formula & system & theory & remark & result \\
\hline
amorphous Al2O3 network & one N2 molecule & r²SCAN on r²SCAN+rVV10 geometries & not checked against measurements; a learned potential made the glass; for the intact gas, which may also react with the glass; in some cells a lower path may be missing, or the gas is partly an ion, which semilocal DFT favours, or one of the path's saddles is unconfirmed, so the barrier may be too low, or the gas only turns or shifts at the saddle & median permeation activation energy E_P (5 cells, maximum along the most favorable pathway through the glass, measured from the free gas) 5.38 eV; activation energy for diffusion, from the most stable site to the top of the easiest path through the glass (median of 5 cells) 4.29 eV \\
organosilicate glass (SiCOH) with one methyl group to three Si (modelled as Si30C10O55H30) & one NO molecule, at one cell's bottleneck, centred 1.8 Å from the nearest atom of the undisturbed glass, closest contact O to H 2.44 Å & r²SCAN on r²SCAN+rVV10 geometries & not checked against measurements; the glass is a bond-switching model; the search can miss sites where the gas takes an electron or reacts; the top is approximate, as no saddle converged & permeation barrier (highest point on the lowest-barrier path through the glass, relative to the free gas) 0.11 eV; migration energy E_m (deepest site to the peak of the lowest-barrier path across the glass) 0.22 eV \\
a-SiC:H (42 at.% H, Si40C44H60) & one HF molecule & PBE0-D3(BJ) on r²SCAN+rVV10 geometries & not checked against measurements; the glass is a bond-switching model & median permeation activation energy E_P (5 cells, maximum along the most favorable pathway through the glass, measured from the free gas) 0.73 eV; activation energy for diffusion, from the most stable site to the top of the easiest path through the glass (median of 5 cells) 1.02 eV \\
p-OSG (SiCOH) with 2 CH3 per 3 Si (cell composition Si27C18O45H54) & one Ar atom, at the bottleneck of one simulation cell, centered 2.52 Å from the nearest atom of the unperturbed glass, shortest guest–host contact Ar···H 2.83 Å & r²SCAN on r²SCAN+rVV10 geometries & not checked against measurements; the glass is a bond-switching model & permeation barrier (highest point on the lowest-barrier path through the glass, relative to the free gas) 0.01 eV; migration energy E_m (deepest site to the peak of the lowest-barrier path across the glass) 0.09 eV \\